Simulation summary

crystal, space group, theory, calculated E_g [eV]
RbMg3CdP3, #25, RS-DDH, 2.00